GeSi7 (#115) ((001) biaxial strain, ε = -1%) was studied in Tersoff (force field), where its strain energy per atom equals 1.819 meV per atom and its average in-plane normal stress (+ tensile, − compressive) equals -1.444 GPa.
Within PET-OMat-S (machine-learned potential), Mg3MnO4 (#12) (uniaxially strained by +1.5% along [001]) is found to have a strain energy per atom of 1.743 meV per atom and a σ (uniaxial, tension positive) of 3.618 GPa.
MgZn3O4 (#156) ((0001) biaxial strain, ε = +1.5%) was studied in rigid-ion Morse (force field), where its strain energy per atom equals 2.518 meV per atom and its average in-plane normal stress (+ tensile, − compressive) equals 2.171 GPa.
CuAu-ordered InGaSb2 (#115) (under +1.8% shear between [100] and [001]) was studied in MACE-MPA-0 (machine-learned potential), where its strain energy per atom equals 0.973 meV per atom and its shearing stress (τ) equals 0.527 GPa.
magnesium aluminate (MgAl2O4) (#74) ((010) biaxial strain, ε = +2.4%) was studied in PBE, where its strain energy per atom equals 13.80 meV per atom and its average in-plane normal stress (+ tensile, − compressive) equals 9.324 GPa.
In2GeSiO7 (#8) ((001) biaxial strain, ε = +1.5%) was studied in r²SCAN, where its strain energy per atom equals 2.875 meV per atom and its average in-plane normal stress (+ tensile, − compressive) equals 2.661 GPa.
Within PBEsol, ScAuSi (P-6m2) (-1% biaxial strain in the (0001) plane) is found to have a strain energy per atom of 3.522 meV per atom and an average in-plane normal stress (+ tensile, − compressive) of -3.265 GPa.
Within PBEsol, CsTlTiF6 (#156) (uniaxially strained by -1% along [11-20]) is found to have a strain energy per atom of 0.184 meV per atom and a σ (uniaxial, tension positive) of -0.238 GPa.
Within MACE-MPA-0 (machine-learned potential), YScO3 (P63/mmc) (+1.6% uniaxial strain along [1-100]) is found to have a strain energy per atom of 1.659 meV per atom and a σ (uniaxial, tension positive) of 2.429 GPa.
zinc germanium nitride (ZnGeN2) (#14) (uniaxially strained by +2% along [100]) was studied in LDA, where its strain energy per atom equals 2.908 meV per atom and its σ (uniaxial, tension positive) equals 4.061 GPa.
Within CHGNet 0.3.0 (machine-learned potential), NbWIr6 (#187) (uniaxially strained by -1% along [0001]) is found to have a strain energy per atom of 0.748 meV per atom and a σ (uniaxial, tension positive) of -1.556 GPa.
zirconium titanate (ZrTiO4) (#119) ((001) biaxial strain, ε = +2%) was studied in rigid-ion Morse (force field), where its strain energy per atom equals 12.60 meV per atom and its average in-plane normal stress (+ tensile, − compressive) equals 7.625 GPa.
Within LDA, Hf3ZrO8 (#115) ((110) biaxial strain, ε = +0.8%) is found to have a strain energy per atom of 1.800 meV per atom and an average in-plane normal stress (+ tensile, − compressive) of 3.741 GPa.
Within PET-MAD-S 1.6+D3(BJ) (machine-learned potential), In8Te2Se3S3 (#156) (uniaxially strained by +0.8% along [1-100]) is found to have a strain energy per atom of 0.322 meV per atom and a σ (uniaxial, tension positive) of 0.441 GPa.
Within MACE-MPA-0 (machine-learned potential), Zr2MnCoSe2 (#160) ((0001) biaxial strain, ε = -2%) is found to have a strain energy per atom of 6.875 meV per atom and an average in-plane normal stress (+ tensile, − compressive) of -3.136 GPa.
Within GFN1-xTB (tight binding), In5PAs4 (I-4m2) (-1.5% uniaxial strain along [110]) is found to have a strain energy per atom of 0.569 meV per atom and a σ (uniaxial, tension positive) of -0.411 GPa.
Within PET-MAD-S 1.6 (machine-learned potential), Ag2PbSnS4 (C2/m) (+1.6% uniaxial strain along [100]) is found to have a strain energy per atom of 0.793 meV per atom and a σ (uniaxial, tension positive) of 0.748 GPa.
magnesium germanium nitride (MgGeN2) (#160) ((0001) biaxial strain, ε = -1%) was studied in LAK, where its strain energy per atom equals 2.919 meV per atom and its average in-plane normal stress (+ tensile, − compressive) equals -3.747 GPa.
K2Na3Ag3Se4 (#8) ((001) biaxial strain, ε = +1%) was studied in PBE, where its strain energy per atom equals 0.678 meV per atom and its average in-plane normal stress (+ tensile, − compressive) equals 0.430 GPa.
ZrPtS4 (P2/m) (-1.5% uniaxial strain along [010]) was studied in LDA (remark: doubtful: it includes the strain energy of another functional's geometry), where its strain energy per atom equals 0.093 meV per atom.
Within r²SCAN+D3(BJ), Hf2TiS3Se3 (#8) (+1.5% (001) biaxial strain, out-of-plane dimension fixed) is found to have a strain energy per atom of 4.831 meV per atom and an average in-plane normal stress (+ tensile, − compressive) of 2.372 GPa.
Within PBE, In3AlN4 (#6) (uniaxially strained by -0.75% along [010]) is found to have a strain energy per atom of 0.507 meV per atom and a σ (uniaxial, tension positive) of -1.323 GPa.
A sheet of molybdenum trisulfide (MoS3) (both in-plane lattice constants changed by -0.5%) was studied in PBEsol (remark: doubtful: the cell may not be fully relaxed), where its strain energy per atom equals 0.355 meV per atom and its mean in-plane 2D stress (positive = tensile) equals -0.149 N/m.
Within MEAM (force field), MnFe2Co4Ni5 (Pmm2) (-0.8% biaxial strain in the (001) plane) is found to have a strain energy per atom of 1.191 meV per atom and an average in-plane normal stress (+ tensile, − compressive) of -2.144 GPa.
KSbN2O8 (R-3) (+3% biaxial strain in the (0001) plane) was studied in PBE, where its strain energy per atom equals 7.560 meV per atom and its average in-plane normal stress (+ tensile, − compressive) equals 3.256 GPa.
Within MACE-MPA-0 (machine-learned potential), Co10B4CTe (#97) ((001) biaxial strain, ε = -3%) is found to have a strain energy per atom of 19.41 meV per atom and an average in-plane normal stress (+ tensile, − compressive) of -11.36 GPa.
Within PBEsol, Ga5As4Sb (R3m) (+2.4% uniaxial strain along [0001]) is found to have a strain energy per atom of 4.909 meV per atom and a σ (uniaxial, tension positive) of 2.828 GPa.
MgFeO2 (R-3m) (+3% uniaxial strain along [1-100]) was studied in PET-OMat-S (machine-learned potential), where its strain energy per atom equals 3.974 meV per atom and its σ (uniaxial, tension positive) equals 4.989 GPa.
Within PBE+D2, lithium hydride (LiH) (#225) ((111) biaxial strain, ε = -1.2%) is found to have a strain energy per atom of 0.989 meV per atom and an average in-plane normal stress (+ tensile, − compressive) of -1.936 GPa.
Within PET-OMat-S (machine-learned potential), a sheet of Ge2MoCrTe6 (uniaxial strain of +1% in the sheet plane, transverse to the shortest primitive vector) is found to have a strain energy per atom of 0.580 meV per atom and a σ_2D (uniaxial, tensile positive) of 0.450 N/m.
SnSi4Ge5 (Cm) (+0.75% uniaxial strain along [010]) was studied in GFN1-xTB (tight binding), where its strain energy per atom equals 0.372 meV per atom and its σ (uniaxial, tension positive) equals 0.680 GPa.
Within PBEsol, CaCu5 (P6/mmm) (+1% biaxial strain in the (0001) plane) (remark: doubtful) is found to have a strain energy per atom of 0.956 meV per atom.